First-principles data

We ran ωB97X-D3(BJ) on gaseous TeCl4⁻ (doublet, anion of: tellurium tetrachloride) and found that its central atom–ligand distance d(Te–Cl) is 2.476 Å, its min ∠Cl-Te-Cl is 88 deg and its largest Cl–Te–Cl bond angle is 163 deg.